Calculated properties

Ti4VCN4 in Immm, +1.6% biaxial strain in the (001) plane, other dimensions held by PBE → N(E) within ~0.2 eV of EF 0.509 states/eV per atom
TaAs (tantalum arsenide) in I4₁md by r²SCAN → average volume per atom 17.4 Å³/atom